PBE+D3 run on Al2GaN3(11-20) surface [P3m1, no. 156], film 6.2 angstroms in thickness finished: electron affinity = 3.5 eV
r²SCAN run on GaSnTe2 [P4/mmm], neutral Ga vacancy, 32-atom cell finished: mean outward shift of the defect site's first shell of neighbours = 0.155 Å, largest shift of a host atom = 0.181 Å
HSE06@PBE run on alpha-quartz GeO2 [P3121], (0001) surface, 5.6 Å film finished: electron affinity = 5.4 eV
LAK run on CdCu8Mg3 [P-4m2, no. 115], neutral Cu monovacancy (V(Cu)) (site 1 of 2), 24-atom supercell finished: density of states within about 0.4 eV of the Fermi level = 0.355 states/eV per atom
r²SCAN run on cuprite cuprous oxide finished: bulk modulus = 127 GPa [expt.: bulk modulus 110 GPa (cuprite, low-temperature limit)]
GGA-PBEsol run on TiCd [P4/nmm], (100) surface, 7.2 Å film finished: surface energy = 1.6 J/m²
SevenNet-0 (machine-learned potential) run on AlGa2In3Sb6 [Pm, no. 6] finished: volume = 33 Å³ per atom
revPBE+D3(BJ) run on CuPt-ordered AlAs2Ga(11-20) surface, film 10.1 angstroms in thickness finished: ionization potential = 5.1 eV